DFT results

- NaPH2 (space group Imm2): GW (G₀W₀@r2SCAN) theoretical lowest direct bandgap 4.048 eV
- Mo6Ta (space group R-3m), biaxially strained by -2% in the (0001) plane: MACE-MPA-0 (machine-learned potential) lowest zone-center optical phonon frequency (negative if imaginary) 149.8 1/cm
- ordered CdSe0.75Te0.25 (space group Pmm2): HSE06 theoretical band-gap energy 1.29 eV
- Sc2SbBi (space group P63/mmc): BEEF-vdW (remark: without LO-TO splitting) ω_max(Γ) 234 1/cm